r2SCAN gives a defect pair of substitutional phosphorus on the silicon site and substitutional titanium on the silicon site in 4H-silicon carbide (#186) (4H polytype, 0 charge state, C1 symmetry) a mean P–C distance (defect P to 2 C neighbours) of 1.788 Å and a net μ_spin of 1 Bohr magnetons.